First-principles data

monoclinic TiZrVTe6 (space group Cm) by rVV10 → net moment 0.18 μB/atom
tetragonal TaMnNi2 (space group P4/mmm) by hybrid DFT (HSE06) → net moment 0.47 μB/atom
rutile VO2 (space group P42/mnm), +1.5% [110] uniaxial strain, lateral dimensions fixed by DFT (LDA) → net moment 0.32 μB/atom
MnFePtNi (space group Pmmm) by BLYP → net moment 0.00 μB/atom